{"compound": "monoclinic (P21/c) HfO2 with Al on 6.25% of cation sites and H on 3.12% of anion sites", "system": "fully relaxed, single Hf30Al2O62H2 SQS", "method": "r2SCAN meta-GGA", "remark": "not checked against measurements", "⟨ε_∞⟩": 4.49}